DFT results

We ran HSE06 on NiKCl₃ (space group No. 185) and found that its computed band-gap energy is 4.47 eV.
When Au₆MgCa₂ (space group No. 164) is calculated with r2SCAN, the optical dielectric constant (real part, 633 nm) is -13 and the imaginary part of the relative permittivity at 633 nm is 12.
We ran r2SCAN+rVV10 on ordered RbGdTe₀.₅S₁.₅ (space group No. 156) and found that its energy separation to the next valence band of the same spin is 0.00 eV.
When MgPb₄Se₅ (space group No. 166) is calculated with r2SCAN, the r2SCAN band gap before spin-orbit correction is 0.53 eV.
When ThK₃Cl₇ (space group No. 8) is calculated with r2SCAN+rVV10 shifted to the HSE06 gap, the static refractive index n(0) is 1.62, the high-frequency dielectric constant is 2.63, the real refractive index (589 nm) is 1.64, the optical anisotropy Δn in the long-wavelength limit is 0.005, the birefringence at 589 nm is 0.006 and the V_d is 44.
When ScV2Pt9 (space group P4/mmm) is calculated with r2SCAN, the volume magnetization μ_0M is 0.16 T and the spin polarisation at the Fermi level is 52 %.
We ran r2SCAN on NbZnMg₃₀O₃₂ (space group No. 123) and found that its effective mass of holes in the c direction is 27 m_0.
We ran r2SCAN+rVV10 on Tl2CdBr2Cl2 (space group Ama2) and found that its thallium 6s occupation number per atom is 1.9, its occupied Tl 6s band centre relative to the VBM is -3.43 eV, its thallium 6p occupation number per atom is 0.8, its cadmium 4d occupation number per atom is 10, its occupied Cd 4d band centre relative to the VBM is -7.58 eV and its bromine 4p occupation number per atom is 5.5.
When Na3LaEr2S6 (space group C2/m) is calculated with HSE06 (remark: 4f levels left out), the computed E_g^dir is 3.63 eV.
When BaCaSe2 (space group R3m) is calculated with r2SCAN+rVV10, the distance to the convex hull is 101 meV per atom, the cohesive energy of the solid is 4.73 eV/atom and the crystallographic density D_x is 4.56 g/cm³.
We ran r2SCAN on Rh₂Na₂GeO₆ (space group No. 12) and found that its E(VB) − E(VB−1) is 0.02 eV.
We ran r2SCAN on Sn₂Mg₃ (space group No. 167) and found that its cell volume per atom is 25.1 Å³ per atom.